Simulation summary

r2SCAN+D3(BJ)-ATM predicts that monoclinic InGa4AlN6 (indium gallium aluminum nitride) (Cm) has a cell volume per atom of 12 Å³ per atom.
DFT (r2SCAN) predicts that monoclinic GeO4Si (P2_1) has a cell volume per atom of 15 Å³ per atom.
DFT-PBE predicts that TiSiC2 (P3m1) has a cell volume per atom of 12 Å³ per atom.
DFT-PBEsol predicts that CdHgSe2 (P3m1) has a cell volume per atom of 29 Å³ per atom.